| formula | space group | functional | result |
|---|---|---|---|
| ScNiIr2 | No. 123 | r²SCAN | interband ε2 (0.5 eV) 58; interband ε2 (0.75 eV) 65; interband ε2 (1 eV) 63; interband ε2 (1.25 eV) 48; interband ε2 (1.5 eV) 38; interband ε2 (2 eV) 21 |
| Lu2GeI2 | R-3m | r²SCAN+rVV10 | hole mass (in the ab plane) 0.52 m_e; hole mass (along c) 9.2 m_e |
| Tl2PbMnCl6 | No. 2 | r²SCAN+U+rVV10 shifted to the HSE06 gap | onset of direct absorption at 1 per μm 4.29 eV; calculated onset above band gap 0.20 eV; onset of direct absorption at 10 per μm 4.75 eV; direct absorption at 589 nm 0.00 per μm; efficiency of an ideal solar cell 0.5 μm thick by direct absorption 0.0 % |
| MgHf2Pd2 | No. 127 | r²SCAN | permittivity at 633 nm (ε1) -0.34; permittivity at 633 nm (ε2) 18 |
| Mg2NiAu | No. 123 | r²SCAN | permittivity at 633 nm (ε1) -11; permittivity at 633 nm (ε2) 17 |
| Ra2LaBiO6 | No. 148 | r²SCAN + spin-orbit coupling | r2SCAN gap with the coupling 2.67 eV |
| ZrCuAl2 | No. 166 | r²SCAN | nearest neighbours (Cu–Al) 2.50 Å; nearest neighbours (Zr–Al) 2.98 Å; nearest neighbours (Zr–Cu) 3.05 Å |
| Hf2Co2In | No. 71 | r²SCAN | electrons per atom (filled shells, In 5p) 2.7; band centre from the Fermi level (filled shells, In 5p) -3.23 eV |